Computed values

Within r²SCAN+U, the triclinic NiV2O6 (110) surface (O termination above half a plane of O, O, V and V2O2, from the bulk band edges) is found to have an EA of 6.25 eV.

Niobium replacing tungsten (Nb(W)) in Cu6SnWSe8 (F-43m, cubic) (growth conditions most conducive to defect formation) was studied in r²SCAN with HSE06 band edges, where its midgap formation energy equals 0.44 eV.

Within r2SCAN, h-ZrRuP (P-62m) is found to have an atomic volume of 15.2 Å³/atom.

Within r2SCAN, the BiNiSe (100) surface (P213, cubic) (BiSe termination above Ni) is found to have a WF of 4.43 eV.